Simulation summary

Within CCSD(T)//ωB97X-D3(BJ), cleavage of the MoF₃–H bond in gas-phase MoHF₃ (remark: not checked against measurements) is found to have a bond dissociation energy at 0 K of 2.43 eV.
Within ωB97M-V//ωB97X-D3(BJ), the loss of OH from PtO(OH)₂ to give PtO(OH) in the gas phase (remark: not checked against measurements) is found to have a bond dissociation energy at 0 K of 2.19 eV.
the gas-phase dissociation CNMe → NMe + C (parent molecule: methyl isocyanide) was studied in PBE0-D3(BJ)//ωB97X-D3(BJ) (remark: not checked against measurements), where its bond dissociation energy at 0 K equals 8.64 eV.
cleavage of the PH₂–H bond in gas-phase PH₃ was studied in r2SCAN-D4//ωB97X-D3(BJ) (remark: not checked against measurements), where its bond dissociation energy at 0 K equals 3.35 eV.
cleavage of the TaH₂F₂–F bond in gas-phase TaH₂F₃ was studied in r2SCAN-D4//ωB97X-D3(BJ) (remark: not checked against measurements), where its bond dissociation energy at 0 K equals 5.94 eV.
Within B2GP-PLYP-D3(BJ)//ωB97X-D3(BJ), the gas-phase dissociation ZnMe(NEtMe) → Zn(NEtMe) + CH3 (remark: not checked against measurements) is found to have a bond dissociation energy at 0 K of 3.19 eV.
Within B2GP-PLYP-D3(BJ)//ωB97X-D3(BJ), the gas-phase dissociation TeCl(OEt) → TeCl + OEt (remark: not checked against measurements; a structure keeps a stray imaginary mode) is found to have a bond dissociation energy at 0 K of 2.25 eV.
Within PBE0-D3(BJ)//ωB97X-D3(BJ), cleavage of the GaF₂–F bond in gas-phase GaF₃ (remark: not checked against measurements) is found to have a bond dissociation energy at 0 K of 4.95 eV.
Within CCSD(T)//ωB97X-D3(BJ), the gas-phase dissociation AsH2Ph → AsH2 + Ph (remark: not checked against measurements) is found to have a bond dissociation energy at 0 K of 3.11 eV.
Within PBE0-D3(BJ)//ωB97X-D3(BJ), cleavage of the ZrCl₃(NH₃)–Cl bond in gas-phase ZrCl₄(NH₃) (remark: not checked against measurements) is found to have a bond dissociation energy at 0 K of 4.73 eV.
Within r2SCAN-D4//ωB97X-D3(BJ), the gas-phase dissociation AlMe2(OEt) → AlMe2 + OEt (remark: not checked against measurements; a structure keeps a stray imaginary mode) is found to have a bond dissociation energy at 0 K of 4.69 eV.
Within CCSD(T)//ωB97X-D3(BJ), the gas-phase dissociation nHexNH2 → NH2CH2CH2CH2CH2 + C2H5 (parent molecule: hexylamine) (remark: not checked against measurements) is found to have a bond dissociation energy at 0 K of 3.74 eV.
cleavage of the GeH–Cl bond in gas-phase GeHCl was studied in CCSD(T)//ωB97X-D3(BJ) (remark: not checked against measurements), where its bond dissociation energy at 0 K equals 3.98 eV.
Within ωB97M-V//ωB97X-D3(BJ), the gas-phase dissociation YMe2(OH) → YMe2 + OH (remark: not checked against measurements) is found to have a bond dissociation energy at 0 K of 5.50 eV.
the gas-phase dissociation AlMe(vinyl) → Al(vinyl) + CH3 was studied in B2GP-PLYP-D3(BJ)//ωB97X-D3(BJ) (remark: not checked against measurements), where its bond dissociation energy at 0 K equals 1.84 eV.
Within CCSD(T)//ωB97X-D3(BJ), the gas-phase dissociation B(OEt) → B + OEt (remark: not checked against measurements; a structure keeps a stray imaginary mode) is found to have a bond dissociation energy at 0 K of 6.19 eV.
cleavage of the AlBr₂(C₂H₄)–Br bond in gas-phase AlBr₃(C₂H₄) was studied in r2SCAN-D4//ωB97X-D3(BJ) (remark: not checked against measurements), where its bond dissociation energy at 0 K equals 3.54 eV.
Within PBE0-D3(BJ)//ωB97X-D3(BJ), the gas-phase dissociation C6F12O → CF3CFC(O)CF2CF3 + CF3 (parent molecule: perfluoro(2-methyl-3-pentanone)) (remark: not checked against measurements) is found to have a bond dissociation energy at 0 K of 3.05 eV.
Within B2GP-PLYP-D3(BJ)//ωB97X-D3(BJ), the gas-phase dissociation H3PO4 → PO(OH)2 + OH (parent molecule: phosphoric acid) (remark: not checked against measurements) is found to have a bond dissociation energy at 0 K of 5.08 eV.
Within ωB97M-V//ωB97X-D3(BJ), the gas-phase dissociation Ta(NtBu)(NEt2)2 → Ta(NEt2)2 + NtBu (remark: not checked against measurements) is found to have a bond dissociation energy at 0 K of 5.86 eV.
the gas-phase dissociation Re(O)Me → ReMe + O was studied in r2SCAN-D4//ωB97X-D3(BJ) (remark: not checked against measurements; includes a large, rough spin-orbit shift), where its bond dissociation energy at 0 K equals 6.94 eV.
Within r2SCAN-D4//ωB97X-D3(BJ), cleavage of the SiH(SiH₃)₂–H bond in gas-phase Si₃H₈ (remark: not checked against measurements) is found to have a bond dissociation energy at 0 K of 3.48 eV.
the loss of CO from SnCl₂(CO) to give SnCl₂ in the gas phase was studied in PBE0-D3(BJ)//ωB97X-D3(BJ) (remark: not checked against measurements), where its bond dissociation energy at 0 K equals 0.21 eV.
Within CCSD(T)//ωB97X-D3(BJ), the gas-phase dissociation Co(OAc) → Co + OAc (remark: not checked against measurements; spin-contaminated) is found to have a bond dissociation energy at 0 K of 4.03 eV.
the gas-phase dissociation Al(acac) → Al + acac (acac: acetylacetonato) was studied in CCSD(T)//ωB97X-D3(BJ) (remark: not checked against measurements), where its bond dissociation energy at 0 K equals 5.16 eV.
Within PBE0-D3(BJ)//ωB97X-D3(BJ), the loss of H₂O from W(CO)₅(OH₂) to give W(CO)₅ in the gas phase (remark: not checked against measurements) is found to have a bond dissociation energy at 0 K of 0.89 eV.
the gas-phase dissociation SiH(OEt)2 → SiH(OEt) + OEt was studied in r2SCAN-D4//ωB97X-D3(BJ) (remark: not checked against measurements; a structure keeps a stray imaginary mode), where its bond dissociation energy at 0 K equals 3.38 eV.
Within PBE0-D3(BJ)//ωB97X-D3(BJ), the gas-phase dissociation Mo(MeCp)(CO)2(NO) → Mo(MeCp)(CO)2 + NO (remark: not checked against measurements) is found to have a bond dissociation energy at 0 K of 3.46 eV.
Within B2GP-PLYP-D3(BJ)//ωB97X-D3(BJ), the gas-phase dissociation ZrCl(OH) → ZrCl + OH (remark: not checked against measurements; a ground state's spin is unsure) is found to have a bond dissociation energy at 0 K of 5.78 eV.
the loss of PF₃ from Fe(PF₃)₂ to give Fe(PF₃) in the gas phase was studied in PBE0-D3(BJ)//ωB97X-D3(BJ) (remark: not checked against measurements; a ground state's spin is unsure), where its bond dissociation energy at 0 K equals 1.04 eV.
the gas-phase dissociation HfCpBr → HfCp + Br was studied in r2SCAN-D4//ωB97X-D3(BJ) (remark: not checked against measurements; a ground state's spin is unsure), where its bond dissociation energy at 0 K equals 4.93 eV.
cleavage of the Te(NCO)–Cl bond in gas-phase TeCl(NCO) was studied in r2SCAN-D4//ωB97X-D3(BJ) (remark: not checked against measurements), where its bond dissociation energy at 0 K equals 2.57 eV.